Calculated properties

Task: estimate the r2SCAN molecular dynamics result for one impact of a neutral 25 eV Xe atom on Si(100)-(2×1):Cl with one Cl per dimer Si atom (normal incidence, aim point 0.1 Å from the highest-lying Si, line–atom distances 0.75 Å (Cl, 1.9 Å above top) and 0.10 Å (Si, at top), 0 K slab, depth = distance below the highest host atom, negative when above) (remark: one trajectory, not a mean).
Answer: E_kin of the projectile at 1.3 fs 25.02 eV, E_kin of the projectile at 11.6 fs 24.96 eV, E_kin of the projectile at 22.3 fs 24.33 eV, E_kin of the projectile at 33.4 fs 20.89 eV, E_kin of the projectile at 43.4 fs 14.40 eV and E_kin of the projectile at 46.2 fs 12.74 eV